Simulation summary

Compound & Space group & Case & Method & Remark & Work function change relative to the clean surface [eV] \\
\hline
copper & Fm3̄m, no. 225 & foreign Bi atom on the (100) crystal face, Bi adsorbed on the terrace of unreconstructed stepped (9 1̄ 1), with 11.4 Å terraces and step edges parallel to [011], one adatom every 7.6 Å along the step direction & DFT-PBEsol & converged only to about 0.04 eV & -0.14 \\